Calculated properties

According to r2SCAN + T-matrix, the point defect Mn_{Al} in 2H-aluminium nitride (charge -1, 5 unpaired electrons) (remark: not checked against measurements; the defect's scattering is probably a little low; a charged defect's resonance can depend on the cell's size; leaves out scattering by the defect's spin or reorientation) has a lowest frequency of resonant phonon scattering, identified from phase shifts, sharp or broad of 5.2 THz.
At the r2SCAN level, the (Ga_{In} + V_{In}) complex in cubic indium sesquioxide (on the In site with 6 O neighbours at a mean 2.19 Å and the In site with 6 O neighbours at a mean 2.19 Å, net spin 2 μB at charge +1 and 1 μB at charge 0) (remark: the same atoms are lower as another defect; such values missed their lab check) shows a Franck–Condon relaxation energy in charge state +1 after a vertical transition from charge state 0 of 0.38 eV, a Huang–Rhys factor in charge state +1, starting from the geometry of charge state 0 of 8.5, an effective vibrational quantum ħΩ at charge +1 along the generalized coordinate Q between charge states +1 and 0 of 30 meV, a Franck–Condon relaxation energy in charge state 0 after a vertical transition from charge state +1 of 0.44 eV, a Huang–Rhys factor in charge state 0, starting from the geometry of charge state +1 of 9.6 and an effective vibrational quantum ħΩ at charge 0 along the generalized coordinate Q between charge states +1 and 0 of 34 meV.
According to DD-PBE0 on HSE06 geometries, the (P_{Si} + Ti_{Si}) complex in beta-trisilicon tetranitride (charge 0, spin 1/2, about C1 symmetry, nucleus: Si with 4 N at 1.68 to 1.74 Å, 3.13 Å from the atom with the most spin) has an atomic spin population (Voronoi partitioning) of 0.003 electrons.
According to binary-encounter-Bethe (BEB) theory on G0W0 levels//ωB97X-D3(BJ), gaseous GaMe3 (name: trimethylgallium (TMGa)) (remark: not checked against measurements) has a total EI cross section (10 eV) of 0.0480 Å², a total EI cross section (12 eV) of 0.564 Å², a total EI cross section (15 eV) of 1.85 Å², a total EI cross section (20 eV) of 4.99 Å², a total EI cross section (30 eV) of 9.23 Å² and a total EI cross section (50 eV) of 12.5 Å².
According to ωB97M-V//ωB97X-D3(BJ), the gas-phase protolysis NbH3F2 + H2 → NbH4F + HF (remark: this method missed its lab check on transition metals' reaction enthalpies) has a H(products) − H(reactants) at 298 K of 217.8 kJ/mol, a Gibbs free energy change for the reaction at 100 °C and 1 bar of 205.3 kJ/mol, a Gibbs free energy change for the reaction at 200 °C and 1 bar of 202.1 kJ/mol, a Gibbs free energy change for the reaction at 300 °C and 1 bar of 199.0 kJ/mol and a Gibbs free energy change for the reaction at 400 °C and 1 bar of 195.9 kJ/mol.
According to HSE06, the (Ca_{Hf} + Ti_{Hf}) complex in m-hafnium dioxide (charge -1, spin 1/2, about C1 symmetry, nucleus: O with 3 Hf at 2.05 to 2.13 Å, 2.73 Å from the atom with the most spin) (remark: this charge is never the stable one; the sign means little, as η is near 1) has an electric quadrupole interaction constant eQV_zz/h of O-17 of 0.72 MHz and a nuclear quadrupole coupling asymmetry η of 0.91.
At the r2SCAN+rVV10//rev-vdW-DF2 level, Al(CH3)2 adsorbed on Al/Sc-terminated Al3Sc(111) precovered with 2.5 Me-amd per nm² (2.03 nm² cell, Me-amd: N,N'-dimethylacetamidinate) (remark: the same calculation in rev-vdW-DF2 missed its lab check on clean surfaces; the clean surface's cell may differ in width) shows a ΔΔE_ads vs. clean surface (positive = weaker binding) of -0.14 eV.
At the rev-vdW-DF2 level, the band of the C-H stretch of CH3 bonded to N (the higher in wavenumber of 2 such; 4 modes per cell) at the reacting site after the step O-SiMe3* + Sn(NMe2)4 → O-Sn(NMe2)3* + SiMe3(NMe2) (earlier: SiMe3(NMe2) binds at O-H and loses NMe2 as HNMe2) on α-cristobalite SiO2(101) with 4.9 single silanols per nm² (1.6 nm² cell) (remark: the product may have lower forms) shows a mean length of the bonds involved in the stretch of 1.106 Å.